G0W0@ωB97X-D3(BJ)//ωB97X-D3(BJ) predicts that gaseous PtO3 (name: platinum trioxide) (remark: not checked against measurements) has an EB of occupied level 1 (numbered from the HOMO, degenerate levels grouped) of 11.5 eV, an EB of occupied level 2 (numbered from the HOMO, degenerate levels grouped) of 11.8 eV, an EB of occupied level 3 (numbered from the HOMO, degenerate levels grouped) of 12.5 eV, an EB of occupied level 4 (numbered from the HOMO, degenerate levels grouped) of 12.6 eV, an EB of occupied level 5 (numbered from the HOMO, degenerate levels grouped) of 12.9 eV and an EB of occupied level 6 (numbered from the HOMO, degenerate levels grouped) of 13.2 eV.
TASK predicts that a V_O+NH defect near the interface of a-SiO2 on β-Ga2O3(-201) (1.0 Å from interface 1 on the β-Ga2O3 side) (remark: one site in one model; shallow levels aren't counted; the passivant doesn't stay bonded at the defect; includes a wider rearrangement of the stack; a more oxidized form may be more stable; a charge that is stable in HSE06 wasn't tried in r2SCAN) has a stable charge state at EF = VBM of β-Ga2O3 of 6 e and a thermodynamically stable charge state with Fermi level at the conduction band edge of β-Ga2O3 of 0.00 e.
LAK on r2SCAN geometries predicts that an O atom (bonded to 2 In and 1 Ga; 2.89 Å from the defect) at an O vacancy holding two H (charge 0; as two H on metals; the missing O was bonded to 4 In; nearest metals In at 2.2 Å, In at 2.2 Å, In at 2.3 Å, In at 2.4 Å and Ga at 3.7 Å) in a-In-Ga-O (cation ratio In:Ga = 2:1) (remark: such values missed their lab check; a learned potential made the glass) has a ¹⁷O quadrupolar coupling constant C_Q of 4.64 MHz.
harmonic transition-state theory on r2SCAN+rVV10//rev-vdW-DF2 gives the reaction Ru(EtCp)(dmpd)* → Ru(dmpd)* + (EtCp)* on Ru(10-15) precovered with 5.9 O per nm² (1.69 nm² cell, dmpd: 2,4-dimethylpentadienyl) (remark: the same calculation in rev-vdW-DF2 missed its lab check on clean surfaces' barriers; the layer rearranges into a higher form than its reference, and a lower one may exist; the barrier may be far too high, as the path may not begin at the reactant's lowest pose; the search may have missed a lower arrangement of the layer; may be too fast, as any rise to the separated fragments isn't counted) a log10(kf/s⁻¹) at 200 °C of -13.3, a log10(kf/s⁻¹) at 300 °C of -8.6 and a log10(kf/s⁻¹) at 400 °C of -5.2.